{"formula": "KBaSb", "sg": "P4/nmm", "xc": "MVS", "CBM effective mass [m₀]": 0.91}